Ce3BeCrS7 (P63)
functional: r2SCAN+U
remark: without LO-TO splitting
highest zone-center phonon: 524 cm-1